DFT results

According to HSE06 on r²SCAN+rVV10 geometries, an 8-layer stack of BN in Ab Bc Ca Ab Bc Ca Ab Bc stacking (stacking order: bottom → top, anions: uppercase) (remark: not checked against measurements) has a mean electrostatic potential at layer 2's atoms minus layer 1's (from the bottom) of 133.2 mV, a mean electrostatic potential at layer 3's atoms minus layer 2's (from the bottom) of 120.0 mV, a mean electrostatic potential at layer 4's atoms minus layer 3's (from the bottom) of 119.9 mV, a mean electrostatic potential at layer 5's atoms minus layer 4's (from the bottom) of 119.7 mV, a mean electrostatic potential at layer 6's atoms minus layer 5's (from the bottom) of 118.0 mV and a mean electrostatic potential at layer 7's atoms minus layer 6's (from the bottom) of 115.9 mV.

According to rev-vdW-DF2, a 5-layer stack of MoS2 in AbA CaC AcA BaB AbA stacking (stacking order: bottom → top, anions: uppercase) (remark: not checked against measurements) has a mean electrostatic potential at layer 2's atoms minus layer 1's (from the bottom) of 70.0 mV, a mean electrostatic potential at layer 3's atoms minus layer 2's (from the bottom) of 1.3 mV, a mean electrostatic potential at layer 4's atoms minus layer 3's (from the bottom) of 61.7 mV and a mean electrostatic potential at layer 5's atoms minus layer 4's (from the bottom) of -9.0 mV.